Formula, Space group, Case, Functional, Remark, Result
amorphous In-Ga-Zn oxide (In:Ga:Zn = 4:2:3), -, "O atom (bonded to 2 In and 1 Zn; 2.97 Å from the defect) at an O vacancy with one H 2.2 Å away (charge -1; as H on metal; the missing O was bonded to 1 In, 1 Ga and 2 Zn; the metals nearest to the vacant site are Zn at 1.4 Å, Ga at 1.5 Å, Zn at 2.0 Å, In at 2.4 Å and Zn at 3.4 Å)", r²SCAN, "not checked against measurements; a learned potential made the glass; it may ionize in a larger cell; metals trap two of the electrons, and in HSE06 such forms are almost never as stable as charge +1; without the cell's charged background, about 0.2 eV higher per unit of positive charge; with the core hole its sign may differ", "initial-state O 1s core-level binding energy shift relative to the O average in the defect-free film -0.10 eV; O 1s binding energy shift without final-state effects, relative to the same atom in the absence of the defect 0.22 eV"
monoclinic HfO2, P21/c, "La on Hf's site next to W on Hf's site, charge +2, spin 1/2, about C1 symmetry, nucleus: La with 7 O at 2.30 to 2.42 Å, part of the defect, 4.38 Å from the atom with the most spin", r2SCAN on HSE06 geometries, -, net unpaired spin inside the atomic Voronoi polyhedron 0.023 electrons
hexagonal SiC, "P6_3mc, no. 186", "B4 structure, fully relaxed (pure) shear in the (0001)[2-1-10] system", r²SCAN, -, smallest silicon–carbon separation at maximum stress between atoms that were neighbours at zero strain 1.82 Å; length of the longest original Si–C bond at the stress maximum 1.99 Å
gaseous Mg(NH2)(OiPr), -, name: amido(isopropoxo)magnesium, G0W0@ωB97X-D3(BJ)//ωB97X-D3(BJ), not checked against measurements, "IE of occupied level 14, numbered from the top with degenerate levels merged 25.1 eV; IE of occupied level 15, numbered from the top with degenerate levels merged 29.4 eV"
a shorted capacitor of polar (Pca21) Hf0.5Zr0.5O2 (001) between Mo(110) electrodes, -, "8 cation planes thick, ordered alloy, bcc Mo strained to fit the film, abrupt single-domain model, polarization counted from cubic fluorite, with 1/2 O added for each outermost cation at its top interface, polarized away from the top interface", RPBE on r2SCAN+rVV10 geometries, not checked against measurements, E_z in the film (+z along the out-of-plane polarization) 0.8 MV/cm
"NH3* + I* → NH2* + HI* over Al/Cu-terminated η2-CuAl(001), axes labelled so that b < c < a", -, -, harmonic transition-state theory on RPBE//rev-vdW-DF2, -, "300 °C reverse rate constant per site at unit coverages, log10(k/s⁻¹) 10.3"
amorphous indium-gallium oxide (3:1 In:Ga), -, "O atom (bonded to 3 In and 1 Ga at 1.90 to 2.35 Å), pristine, quenched model 8", LAK on r2SCAN geometries, such values missed their lab check; a learned potential made the glass, ¹⁷O QCC (C_Q) 1.36 MHz
Si, -, "tin at a substitutional site neighboring sulfur at a substitutional site (Sn_Si–S_Si), charge +1, spin 1/2, about C3v symmetry, nucleus: Sn with 3 Si at 2.53 Å and 1 S at 2.65 Å, part of the defect, 4.03 Å from the atom with the most spin", PBEsol on HSE06 geometries, probably depends on the cell's size, net unpaired spin inside the atomic Voronoi polyhedron 0.060 electrons
single interstitial Pt atom in a-HfO2, -, "q = +1, ensemble mean over amorphous models, lowest-energy site in each", r²SCAN, this method missed its lab check; a learned potential made the glass, separation of the platinum atom from its closest neighbor 2.06 Å
amorphous InGaZnO_x (In/Ga/Zn molar ratio 1/3/6), -, "O atom (bonded to 2 Ga and 1 Zn; 2.66 Å from the defect) at interstitial H (charge -1; as a hydroxyl; nearest metals Ga at 2.5 Å, Zn at 2.7 Å, Ga at 2.8 Å, Zn at 2.9 Å and In at 2.9 Å)", HSE06 on r2SCAN geometries, "such values missed their lab check; a learned potential made the glass; metals trap two of the electrons, and in HSE06 such forms are almost never as stable as charge +1; includes a lasting rearrangement of the glass", ¹⁷O QCC (C_Q) 6.69 MHz
corundum (Al2O3), -, "vanadium on the aluminum site, charge 0, spin 1, about C3 symmetry, nucleus: V with 6 O at 1.94 to 2.03 Å, part of the defect and with the most spin", DD-PBE0 on HSE06 geometries, "transition-metal guests' couplings missed their lab check; the orbital term is left out, and may be large", A_iso(⁵¹V) -133 MHz; A_dip(⁵¹V) (A_∥ = A_iso + 2A_dip) -34.3 MHz
gaseous BH2Br, -, name: bromoborane, binary-encounter-Bethe (BEB) theory on G0W0 levels//ωB97X-D3(BJ), not checked against measurements, total EI cross section (12 eV) 0.180 Å²; total EI cross section (15 eV) 1.13 Å²; total EI cross section (20 eV) 2.91 Å²; total EI cross section (30 eV) 5.21 Å²; total EI cross section (50 eV) 6.77 Å²; total EI cross section (70 eV) 6.90 Å²